{"formula": "amorphous indium-gallium oxide (2:1 In:Ga)", "case": "In atom (neighbours O at 2.06, 2.09, 2.13, 2.15 and 2.18 Å; nearest metal Ga at 2.88 Å; 4.7 Å from the defect) at an O vacancy holding one H (charge 0; as H on metal; the missing O was bonded to 2 In and 1 Ga; nearest metals In at 1.9 Å, In at 2.0 Å, Ga at 2.7 Å, In at 3.4 Å and In at 3.6 Å)", "xc": "HSE06 on r2SCAN geometries", "remark": "a learned potential made the glass; it may ionize in a larger cell; this form is never the stable one in HSE06", "s contribution to the local spin moment in the PAW sphere [electrons]": 0.005, "p-projected spin density integrated over the atomic PAW sphere [electrons]": 0.000, "atomic d spin population ρd within the PAW radius [electrons]": 0.001}
{"formula": "amorphous In-Zn oxide (In:Zn = 1:2)", "case": "Zn atom (neighbours O at 1.89, 1.94 and 1.98 Å; nearest metal Zn at 2.72 Å; 1.92 Å from the defect) with the most spin in its sphere at an O vacancy (charge +1; the missing O was bonded to 4 Zn; nearest metals Zn at 1.9 Å, Zn at 1.9 Å, Zn at 2.0 Å, Zn at 2.4 Å and Zn at 3.4 Å)", "xc": "HSE06 on r2SCAN geometries", "remark": "a learned potential made the glass; it may ionize in a larger cell; this form is never the stable one in HSE06", "s contribution to the local spin moment in the PAW sphere [electrons]": 0.029, "p-projected spin density integrated over the atomic PAW sphere [electrons]": 0.035, "atomic d spin population ρd within the PAW radius [electrons]": 0.010}